{"compound": "YBi(BO₃)₂", "space_group": "R32", "method": "HSE06", "calculated direct gap Eg^dir [eV]": 5.22}
{"compound": "YNbCo₂Ge₂Si₂", "space_group": "Immm", "method": "r²SCAN", "ωp,max/ωp,min": 1.43}